With r2SCAN, we obtain for La$_3$YCo [C2/m] a width of hyperbolic range of 0.00 eV and a mean interband ε2 from 800 to 2500 nm of 39.
Calculations on ZrTi$_4$Ni$_2$ [Cmmm] with r2SCAN yield a width of hyperbolic range of 0.00 eV and a mean interband ε2 from 800 to 2500 nm of 41.
With r2SCAN, we obtain for Cu$_3$Au$_2$Ge [Cmmm] a width of hyperbolic range of 0.00 eV and a mean interband ε2 from 800 to 2500 nm of 54.
Calculations on Ta3Nb2Au2 [P-1] with r2SCAN yield a width of hyperbolic range of 0.00 eV and a mean interband ε2 from 800 to 2500 nm of 62.
With r2SCAN, we obtain for CaPd$_3$Au$_2$ [P6/mmm] a width of hyperbolic range of 0.00 eV and a mean interband ε2 from 800 to 2500 nm of 28.
Calculations on TaCo3B2 [P6/mmm] with r2SCAN yield a width of hyperbolic range of 0.00 eV and a mean interband ε2 from 800 to 2500 nm of 35.
With r2SCAN, we obtain for YSc$_2$Pt$_3$ [P4/mmm] a width of hyperbolic range of 0.00 eV and a mean interband ε2 from 800 to 2500 nm of 13.
Calculations on Ni$_4$GaAl [C2/m] with r2SCAN yield a width of hyperbolic range of 0.00 eV and a mean interband ε2 from 800 to 2500 nm of 31.
Calculations on LaZn2Al3 [C2/m] with r2SCAN yield a width of hyperbolic range of 0.00 eV and a mean interband ε2 from 800 to 2500 nm of 55.
Calculations on TaNb$_5$Mo$_4$ [P4/mmm] with r2SCAN yield a width of hyperbolic range of 0.00 eV and a mean interband ε2 from 800 to 2500 nm of 37.
Calculations on Ni2DyGe2 [I4/mmm, tetragonal] with r2SCAN yield a width of hyperbolic range of 0.00 eV and a mean interband ε2 from 800 to 2500 nm of 23.
Calculations on SrPtGe [P-6m2] with r2SCAN yield a width of hyperbolic range of 1.01 eV and a mean interband ε2 from 800 to 2500 nm of 9.9.